double perovskite Ba2MnMoO6 (Fm-3m, cubic); r2SCAN+U, by a search for non-collinear orders; net magnetic moment (non-collinear calculation): 0.00 μB per formula unit
Li3Ni4SbO8 (C2/m, monoclinic); r2SCAN+rVV10, by a search for non-collinear orders; net magnetic moment (non-collinear calculation): 0.00 μB per formula unit